Compound & Symmetry & System & Theory & Remark & Change in work of separation per Ga solute atom vs. the undoped crystal, without surface relaxation [eV] & Peak cohesive stress in unrelaxed cleavage, approximated by the stress at r2SCAN's peak-stress opening [GPa] & Relative change in peak traction compared with the pure crystal, estimated at the r2SCAN peak opening [%] \\
\hline
copper & Fm-3m, no. 225 & (100) cleavage with Ga replacing Cu atoms at the fracture plane, 3.92 Ga atoms/nm² (1 per 4 primitive surface cells), charge-neutral supercell, cleaved between atomic layers 1.79 Å apart & r²SCAN+rVV10 on r²SCAN geometries & not checked against measurements & -0.44 & 23.4 & -7.5 \\